First-principles data

Compound & System & Theory & Remark & Thermochemical onset at 0 K [eV] \\
\hline
Cl atom elimination from SiH$_2$ClI upon gas-phase electron capture to leave the SiH$_2$I⁻ anion & - & ωB97M-V//ωB97X-D3(BJ) & not checked against measurements & 2.38 \\
polar dissociation of an isolated CF$_3$CH$_2$OH molecule to CF$_2$CH$_2$OH⁺ and F⁻ by electron impact & parent molecule: 2,2,2-trifluoroethanol & r2SCAN-D4//ωB97X-D3(BJ) & not checked against measurements & 9.88 \\
reaction C$_2$F$_5$CN(g) + e⁻ → CF$_2$CF$_2$CN⁺(g) + F(g) + 2e⁻ & parent molecule: pentafluoropropionitrile & r2SCAN-D4//ωB97X-D3(BJ) & - & 14.63 \\
gas-phase EI fragmentation pathway TaHCl$_2$ + e⁻ → TaHCl + Cl⁺ + 2e⁻ & - & CCSD(T)//ωB97X-D3(BJ) & not checked against measurements; a ground state's spin is unsure & 18.17 \\
the gas-phase dissociative electron attachment e⁻ + ZrCpBr3 → ZrBr3 + Cp⁻ & - & ωB97M-V//ωB97X-D3(BJ) & not checked against measurements & 2.47 \\
process e⁻ + GeCl$_3$(NCO) → GeCl$_3$ + NCO⁻ (dissociative attachment, gas phase) & - & ωB97M-V//ωB97X-D3(BJ) & not checked against measurements & 0.37 \\
the gas-phase dissociative electron attachment e⁻ + Zr(NMe2)(OH) → Zr(OH)⁻ + NMe2 & - & PBE0-D3(BJ)//ωB97X-D3(BJ) & not checked against measurements; a ground state's spin is unsure & 3.17 \\
polar dissociation of an isolated TaH$_3$ molecule to TaH$_2$⁺ and H⁻ by electron impact & - & ωB97M-V//ωB97X-D3(BJ) & not checked against measurements & 9.79 \\
gas-phase dissociative ionization e⁻ + Mo(OEt) → Mo + OEt⁺ (rearranged) + 2 e⁻ & - & PBE0-D3(BJ)//ωB97X-D3(BJ) & not checked against measurements & 9.26 \\
gas-phase dissociative electron attachment e⁻ + Mo(dmae) → Mo⁻ + dmae & dmae: 2-dimethylaminoethoxo & r2SCAN-D4//ωB97X-D3(BJ) & not checked against measurements & 2.67 \\
dissociative electron attachment to gas-phase AlHF yielding H⁻ and AlF & - & r2SCAN-D4//ωB97X-D3(BJ) & not checked against measurements & 0.96 \\
gas-phase dissociative ionization e⁻ + Mo(NMe2) → Mo⁺ + NMe2 + 2 e⁻ & - & CCSD(T)//ωB97X-D3(BJ) & not checked against measurements & 9.32 \\
the gas-phase dissociative ionization e⁻ + AlOF2 → AlF2 + O⁺ + 2 e⁻ & - & CCSD(T)//ωB97X-D3(BJ) & not checked against measurements & 18.05 \\
the gas-phase dissociative ionization e⁻ + ZrClI → ZrCl + I⁺ + 2 e⁻ & - & CCSD(T)//ωB97X-D3(BJ) & not checked against measurements; includes a large, rough spin-orbit shift; a ground state's spin is unsure & 14.22 \\
gas-phase dissociative electron attachment e⁻ + PtMe3 → PtMe2⁻ + CH3 & - & PBE0-D3(BJ)//ωB97X-D3(BJ) & not checked against measurements & 0.45 \\
gas-phase dissociative electron attachment e⁻ + ZnMe(dmae) → Zn(dmae) + CH3⁻ & dmae: 2-dimethylaminoethoxo & ωB97M-V//ωB97X-D3(BJ) & not checked against measurements & 3.18 \\
gas-phase dissociative ionization e⁻ + AlCl(OSiMe3) → AlCl⁺ + OSiMe3 + 2 e⁻ & - & r2SCAN-D4//ωB97X-D3(BJ) & not checked against measurements & 12.79 \\
NO⁻ + Mo(CO)2 fragmentation channel in DEA to gaseous Mo(CO)2(NO) & - & B2GP-PLYP-D3(BJ)//ωB97X-D3(BJ) & not checked against measurements; spin-contaminated; a ground state's spin is unsure & 2.52 \\
gas-phase ion-pair formation e⁻ + ZnCp → Zn⁺ + Cp⁻ + e⁻ & - & B2GP-PLYP-D3(BJ)//ωB97X-D3(BJ) & not checked against measurements & 8.18 \\
gas-phase dissociative ionization e⁻ + C3H6 → allyl⁺ + H + 2 e⁻ & parent molecule: propene, allyl: allyl radical & ωB97M-V//ωB97X-D3(BJ) & - & 11.71 \\
gas-phase dissociative ionization e⁻ + n-C5H12 → nPr⁺ (rearranged) + C2H5 + 2 e⁻ & parent molecule: pentane & CCSD(T)//ωB97X-D3(BJ) & - & 11.01 \\
gas-phase electron-impact dissociative ionization MnO(OH)$_2$ + e⁻ → OH⁺ + MnO(OH) + 2e⁻ & - & CCSD(T)//ωB97X-D3(BJ) & not checked against measurements; some of this molecule's thresholds have a large triples correction; spin-contaminated & 16.34 \\
dissociation of gas-phase NI$_2$ on electron capture into neutral I and a loose fragment complex of overall formula NI⁻ & - & r2SCAN-D4//ωB97X-D3(BJ) & not checked against measurements & -0.08 \\
the gas-phase dissociative electron attachment e⁻ + AlMe2(NSi2H6) → AlMe2 + NSi2H6⁻ & - & r2SCAN-D4//ωB97X-D3(BJ) & not checked against measurements & 1.81 \\